Crystal & Symmetry & Case & Theory & Result \\
\hline
orthorhombic AsNbO4 & Cmmm, #65 & - & LDA & V/N 11.6 Å³ per atom \\
BN & F-43m & +2.4% uniaxial strain along [110], other dimensions held & non-SCC DFTB (tight binding) & strain energy per atom 7.041 meV per atom; σ (uniaxial, tension positive) 14.20 GPa \\